Computed values

formula  case  theory  remark  result
reaction Ru(Me-amd)2* → Ru(CH3NC(CH3)NCH2)(Me-amd)* + H* on Ru(10-15)  Me-amd: N,N'-dimethylacetamidinate  rev-vdW-DF2  the barrier may be far too high, as the path may not begin at the reactant's lowest pose  C–H distance in the transition state, breaking bond 1.42 angstrom; abs(ν$_{imag}$) at the TS, rigid slab 917 1/cm; transition-state net Bader charge of the adsorbate -0.77 e; zero-point energy contribution to the forward activation barrier -0.16 eV
amorphous indium gallium zinc oxide with an atomic ratio of In:Ga:Zn = 1:1:2  O atom (neighbours Ga at 1.91 Å (which has 4 O), Zn at 1.94 Å (4 O), Zn at 1.99 Å (3 O), Zn at 2.13 Å (4 O); 2.28 Å from the defect) at an O vacancy (charge +2; the missing O was bonded to 1 Ga and 3 Zn; nearest metals Zn at 2.2 Å, Zn at 2.3 Å, Zn at 2.3 Å, Ga at 2.7 Å and Zn at 3.2 Å), 1 eV broadening, energy scale calibrated to ZnO's measured peak  r²SCAN with a full core hole  not checked against measurements; a learned potential made the glass  cross section at the 1st of 2 maxima in the O K-edge NEXAFS spectrum 1.05 Mb; O K-edge absorption cross section at the 2nd of 2 peaks 0.54 Mb